Computed values

crystal  system  theory  remark  result
wurtzite-structure AlN with 4.17% of its cation sites occupied by Y  stress-free, Al46Y2N48 SQS supercell, one configuration  HSE06  not checked against measurements  unit-cell parameter a 3.134 Å; cell parameter c 4.997 Å
Sc,P-codoped polar orthorhombic Hf0.5Zr0.5O2 (Pca2₁) with 3.12% Sc and 3.12% P on the cation sites  stress-free, Hf15Zr15ScPO64 SQS supercell, one configuration  r²SCAN+rVV10  not checked against measurements  unit-cell parameter a 5.258 Å; b lattice parameter 5.038 Å; cell parameter c 5.069 Å
polar orthorhombic (Pca21) Hf0.75Zr0.25O2 with Sc on 6.25% of the cation sites and compensating vacancies on 1.56% of the O sites  stress-free, Hf23Zr7Sc2O63 SQS supercell, one configuration  HSE06  not checked against measurements  unit-cell parameter a 5.242 Å; b lattice parameter 5.040 Å; cell parameter c 5.077 Å
random bcc Mo0.917Ti0.083 alloy  -  r2SCAN  -  a-axis lattice parameter 3.150 Å; average Mo-Mo bond length 2.725 Å; mean Mo-Ti bond length 2.741 Å; average Ti-Ti bond length 2.784 Å
bulk rutile RuO2  equilibrium lattice at zero stress  r²SCAN+rVV10  not checked against measurements  lattice constant a 4.474 Å; lattice constant c 3.113 Å
wurtzite AlN with Ca on 2.08% of the cation sites and O on 2.08% of the anion sites  stress-free, one quasi-random Al47CaN47O cell  r2SCAN  not checked against measurements  unit-cell parameter a 3.120 Å; cell parameter c 4.988 Å
polar orthorhombic (Pca21) HfO2 with Sc on 6.25% of the cation sites and compensating vacancies on 1.56% of the O sites  (001) film at -1% biaxial strain, one quasi-random Hf30Sc2O63 cell  r2SCAN  not checked against measurements  unit-cell parameter a 5.188 Å; b lattice parameter 4.980 Å; cell parameter c 5.102 Å
SrTiO3–BaTiO3 perovskite superlattice with (001) orientation  3 and 1 cation planes in turn, stress-free, space group Cm, pseudocubic axes a ≤ b  r²SCAN+rVV10  not checked against measurements; its symmetry isn't settled  cell parameter a 3.922 Å; b-axis lattice constant 3.922 Å; unit-cell edge length c 3.928 Å; V per formula unit 60.43 Å3; average cation–anion–cation bond angle between linked octahedra 175.3 °; maximum lattice angle deviation from 90° 0.1 °